Crystal  System  Method  Remark  Result
perovskite SrTiO3  (001) film clamped to the lattice of SrMoO3, space group Ima2, pseudocubic axes a ≤ b  PBEsol on r2SCAN+rVV10 geometries  not checked against measurements  average oxygen Born charge along a -2.97 e; average Born effective charge of O along the b axis -2.97 e; mean O Born charge Z* parallel to the c axis -3.22 e
rutile TiO2 with 1 Zn for Ti and 2 interstitial H in 8 formula units  lowest arrangement found, stress-free, space group Cm, the ideal rutile cell's axes a ≤ b  PBEsol on r2SCAN+rVV10 geometries  not checked against measurements  average oxygen Born charge along a -2.66 e; average Born effective charge of O along the b axis -2.70 e; mean O Born charge Z* parallel to the c axis -3.23 e; average hydrogen Born charge along a 0.80 e; average Born effective charge of H along the b axis 0.53 e; mean H Born charge Z* parallel to the c axis 0.41 e
a (001) superlattice of anatase TiO2 and GeO2  2 and 2 cation planes in turn, stress-free, space group P21/m, the ideal anatase cell's axes a ≤ b  PBEsol on r2SCAN+rVV10 geometries  not checked against measurements  average oxygen Born charge along a -2.55 e; average Born effective charge of O along the b axis -2.66 e; mean O Born charge Z* parallel to the c axis -2.34 e
perovskite SrTiO$_{3}$ supercell of 8 formula units with 1 Sr removed and 2 H added interstitially  most stable of the arrangements considered, mechanically free, symmetry Pm, pseudocubic a, b, c from shortest to longest  PBEsol on r2SCAN+rVV10 geometries  not checked against measurements  average oxygen Born charge along a -3.04 e; average Born effective charge of O along the b axis -2.85 e; mean O Born charge Z* parallel to the c axis -2.89 e; average hydrogen Born charge along a 0.39 e; average Born effective charge of H along the b axis 0.44 e; mean H Born charge Z* parallel to the c axis 0.37 e
rutile TiO2 with 2 Ga for Ti and 1 O vacancy in 8 formula units  lowest arrangement found, (110) film clamped to the lattice of RuO2, space group P1, the ideal rutile cell's axes a ≤ b  PBEsol on r2SCAN+rVV10 geometries  not checked against measurements; for one orientation of the dopants  average oxygen Born charge along a -2.72 e; average Born effective charge of O along the b axis -2.81 e; mean O Born charge Z* parallel to the c axis -3.13 e
anatase TiO2 with 1 Pb for Ti and 1 O vacancy in 8 formula units  lowest arrangement found, stress-free, space group Cm, the ideal anatase cell's axes a ≤ b  PBEsol on r2SCAN+rVV10 geometries  not checked against measurements; the anatase cell is partly reconstructed  average oxygen Born charge along a -3.09 e; average Born effective charge of O along the b axis -2.68 e; mean O Born charge Z* parallel to the c axis -2.74 e
perovskite modification of SrSnO$_{3}$  (110) epilayer, 0% equibiaxial strain, Pnma, pseudocubic axes chosen so that a ≤ b  PBEsol on r2SCAN+rVV10 geometries  not checked against measurements; functionals give different space groups  average oxygen Born charge along a -2.26 e; average Born effective charge of O along the b axis -2.28 e; mean O Born charge Z* parallel to the c axis -2.27 e
perovskite BaTiO$_{3}$:Y,Nb (1 Y_Ti + 1 Nb_Ti per 8 f.u.)  minimum-energy configuration among those sampled, fully optimized, Cm symmetry, a ≤ b ≤ c in pseudocubic notation  PBEsol on r2SCAN+rVV10 geometries  not checked against measurements  average oxygen Born charge along a -2.89 e; average Born effective charge of O along the b axis -2.89 e; mean O Born charge Z* parallel to the c axis -2.74 e
RP-phase Ca$_{3}$Ti$_{2}$O$_{7}$  Cmc21 symmetry, no applied stress, a ≤ b in the frame of the ideal RP cell  PBEsol on r2SCAN+rVV10 geometries  not checked against measurements  average oxygen Born charge along a -2.94 e; average Born effective charge of O along the b axis -2.94 e; mean O Born charge Z* parallel to the c axis -2.77 e
perovskite modification of LaScO$_{3}$  pseudomorphic (001) layer, equibiaxial strain +3%, crystal symmetry P21/m, pseudocubic axis convention a ≤ b  PBEsol on r2SCAN+rVV10 geometries  not checked against measurements  average oxygen Born charge along a -2.63 e; average Born effective charge of O along the b axis -2.76 e; mean O Born charge Z* parallel to the c axis -2.83 e
nonstoichiometric perovskite SrHfO$_{3}$ missing 1 Hf and 2 O per 8-formula-unit supercell  zero-stress geometry in P1, lowest-energy atomic arrangement found, axes chosen so that a$_{pc}$ ≤ b$_{pc}$ ≤ c$_{pc}$  PBEsol on r2SCAN+rVV10 geometries  not checked against measurements  average oxygen Born charge along a -2.53 e; average Born effective charge of O along the b axis -2.52 e; mean O Born charge Z* parallel to the c axis -2.58 e
perovskite modification of SrTiO$_{3}$  (111) film clamped to the lattice of LaNiO3, space group C2/m, pseudocubic axes a ≤ b ≤ c  PBEsol on r2SCAN+rVV10 geometries  not checked against measurements  average oxygen Born charge along a -3.25 e; average Born effective charge of O along the b axis -3.28 e; mean O Born charge Z* parallel to the c axis -3.28 e
Sc-substituted rutile TiO$_{2}$ (8-f.u. supercell, 2 Sc_Ti, 1 oxygen vacancy)  0% biaxially strained (110) film, most stable arrangement identified, orthorhombic Imm2, axes as in ideal rutile, taking a ≤ b  PBEsol on r2SCAN+rVV10 geometries  not checked against measurements; for one orientation of the dopants  average oxygen Born charge along a -2.70 e; average Born effective charge of O along the b axis -2.70 e; mean O Born charge Z* parallel to the c axis -3.12 e
perovskite KTaO3  stress-free, space group Pm-3m, pseudocubic axes a ≤ b ≤ c  PBEsol on r2SCAN+rVV10 geometries  not checked against measurements  average oxygen Born charge along a -3.30 e; average Born effective charge of O along the b axis -3.30 e; mean O Born charge Z* parallel to the c axis -3.30 e
TiO$_{2}$ (anatase, 12 f.u.) with 1 of the Ti sites occupied by Be and 1 of the O sites vacant  energetically most favorable arrangement found, no external stress, Cm space group, axes of the anatase parent cell with a ≤ b  PBEsol on r2SCAN+rVV10 geometries  not checked against measurements  average oxygen Born charge along a -3.01 e; average Born effective charge of O along the b axis -2.85 e; mean O Born charge Z* parallel to the c axis -2.68 e
periodic (100) heterostructure of rutile-structured TiO$_{2}$ and SnO$_{2}$  layers 3 and 1 cation planes thick, unstressed P2 cell, in the ideal rutile frame  PBEsol on r2SCAN+rVV10 geometries  not checked against measurements  average oxygen Born charge along a -2.77 e; average Born effective charge of O along the b axis -2.84 e; mean O Born charge Z* parallel to the c axis -3.37 e
RP-phase Sr$_{5}$Ti$_{4}$O$_{13}$  (001) film at -3% biaxial strain, space group Ccce, the ideal Ruddlesden-Popper cell's axes a ≤ b  PBEsol on r2SCAN+rVV10 geometries  not checked against measurements  average oxygen Born charge along a -3.22 e; average Born effective charge of O along the b axis -3.22 e; mean O Born charge Z* parallel to the c axis -2.86 e
RP-phase Sr$_{2}$ZrO$_{4}$  P42/ncm, zero stress, ideal RP cell axes, a ≤ b  PBEsol on r2SCAN+rVV10 geometries  not checked against measurements  average oxygen Born charge along a -2.64 e; average Born effective charge of O along the b axis -2.64 e; mean O Born charge Z* parallel to the c axis -2.56 e
anatase TiO2 with 2 Lu for Ti and 1 O vacancy in 8 formula units  lowest arrangement found, stress-free, space group P1, the ideal anatase cell's axes a ≤ b  PBEsol on r2SCAN+rVV10 geometries  not checked against measurements; the anatase cell is probably only metastable; the anatase cell is partly reconstructed  average oxygen Born charge along a -2.58 e; average Born effective charge of O along the b axis -2.47 e; mean O Born charge Z* parallel to the c axis -2.59 e
Mg-substituted rutile TiO$_{2}$ (8-f.u. supercell, 1 Mg_Ti, 1 oxygen vacancy)  film orientation: (110), biaxial strain: -2%, space group: Cm, configuration: lowest in energy found, axes: ideal rutile cell with a ≤ b  PBEsol on r2SCAN+rVV10 geometries  not checked against measurements; for one orientation of the dopants  average oxygen Born charge along a -2.67 e; average Born effective charge of O along the b axis -2.67 e; mean O Born charge Z* parallel to the c axis -3.10 e
perovskite CaTiO3  (110) film at 0% biaxial strain, space group P-1, pseudocubic axes a ≤ b  PBEsol on r2SCAN+rVV10 geometries  not checked against measurements  average oxygen Born charge along a -3.14 e; average Born effective charge of O along the b axis -3.14 e; mean O Born charge Z* parallel to the c axis -3.15 e
anatase TiO2 with 2 Sc for Ti and 1 O vacancy in 16 formula units  lowest arrangement found, stress-free, space group Pm, the ideal anatase cell's axes a ≤ b  PBEsol on r2SCAN+rVV10 geometries  not checked against measurements  average oxygen Born charge along a -3.16 e; average Born effective charge of O along the b axis -2.95 e; mean O Born charge Z* parallel to the c axis -2.75 e
Sc-substituted rutile TiO$_{2}$ (8-f.u. supercell, 2 Sc_Ti, 1 oxygen vacancy)  fully strained (110) epilayer on SnO$_{2}$, lowest-energy configuration sampled, SG Cm, axes as in ideal rutile, a ≤ b  PBEsol on r2SCAN+rVV10 geometries  not checked against measurements; for one orientation of the dopants  average oxygen Born charge along a -2.66 e; average Born effective charge of O along the b axis -2.66 e; mean O Born charge Z* parallel to the c axis -3.07 e
periodic (100) heterostructure of rutile-structured TiO$_{2}$ and SiO$_{2}$  alternating 3 and 1 cation planes, zero stress, space group P2/m, ideal rutile axes  PBEsol on r2SCAN+rVV10 geometries  not checked against measurements  average oxygen Born charge along a -2.69 e; average Born effective charge of O along the b axis -2.66 e; mean O Born charge Z* parallel to the c axis -3.39 e
perovskite cell of 4 SrTiO$_{3}$ units with co-substitution of 1 Sr by La and 1 Ti by Al  lowest arrangement found, (111) film at +2% biaxial strain, space group P1, pseudocubic axes a ≤ b ≤ c  PBEsol on r2SCAN+rVV10 geometries  not checked against measurements; for one orientation of the dopants  average oxygen Born charge along a -2.89 e; average Born effective charge of O along the b axis -2.93 e; mean O Born charge Z* parallel to the c axis -2.95 e
Ruddlesden-Popper phase Sr$_{2}$TiO$_{4}$ with 1 K-for-Sr and 1 Ta-for-Ti substitutions per 4 formula units  lowest arrangement found, stress-free, space group Pmm2, the ideal Ruddlesden-Popper cell's axes a ≤ b  PBEsol on r2SCAN+rVV10 geometries  not checked against measurements  average oxygen Born charge along a -2.89 e; average Born effective charge of O along the b axis -2.89 e; mean O Born charge Z* parallel to the c axis -2.59 e
a (001) superlattice of rutile TiO2 and SnO2  2 and 1 cation planes in turn, stress-free, space group P21/c, the ideal rutile cell's axes a ≤ b  PBEsol on r2SCAN+rVV10 geometries  not checked against measurements; the rutile cell can't hold a distortion that may lower it  average oxygen Born charge along a -2.76 e; average Born effective charge of O along the b axis -2.79 e; mean O Born charge Z* parallel to the c axis -3.18 e
Al-substituted rutile TiO$_{2}$ (16-f.u. supercell, 2 Al_Ti, 1 oxygen vacancy)  lowest arrangement found, (001) film clamped to the lattice of RuO2, space group Fmm2, the ideal rutile cell's axes a ≤ b  PBEsol on r2SCAN+rVV10 geometries  not checked against measurements; the rutile cell can't hold a distortion that may lower it  average oxygen Born charge along a -2.82 e; average Born effective charge of O along the b axis -2.82 e; mean O Born charge Z* parallel to the c axis -3.41 e
anatase TiO2 with 4 Ce for Ti in 8 formula units  one quasi-random cell, stress-free, space group P21, the ideal anatase cell's axes a ≤ b  PBEsol on r2SCAN+rVV10 geometries  not checked against measurements; the anatase cell is probably only metastable; the anatase cell is partly reconstructed  average oxygen Born charge along a -2.69 e; average Born effective charge of O along the b axis -2.70 e; mean O Born charge Z* parallel to the c axis -2.79 e
periodic (110) heterostructure of rutile-structured TiO$_{2}$ and GeO$_{2}$  1 and 3 cation planes in turn, stress-free, space group Pmmm, the ideal rutile cell's axes a ≤ b  PBEsol on r2SCAN+rVV10 geometries  not checked against measurements  average oxygen Born charge along a -2.29 e; average Born effective charge of O along the b axis -2.29 e; mean O Born charge Z* parallel to the c axis -2.62 e
TiO$_{2}$ (anatase, 16 f.u.) with Al on 1 of the Ti sites and 1 Li in interstitial positions  most stable configuration found, fully relaxed cell, C2 symmetry, ideal anatase axes with a ≤ b  PBEsol on r2SCAN+rVV10 geometries  not checked against measurements  average oxygen Born charge along a -3.15 e; average Born effective charge of O along the b axis -3.15 e; mean O Born charge Z* parallel to the c axis -2.77 e; average lithium Born charge along a 0.97 e; average Born effective charge of Li along the b axis 0.97 e; mean Li Born charge Z* parallel to the c axis 1.06 e
B1 MgO with 4 substitutional Be on the Mg sublattice per 16-formula-unit supercell  one quasi-random cell, (111) film clamped to the lattice of VN, space group P1, pseudocubic axes a ≤ b ≤ c  PBEsol on r2SCAN+rVV10 geometries  not checked against measurements; for one orientation of the dopants  average oxygen Born charge along a -1.95 e; average Born effective charge of O along the b axis -1.95 e; mean O Born charge Z* parallel to the c axis -1.94 e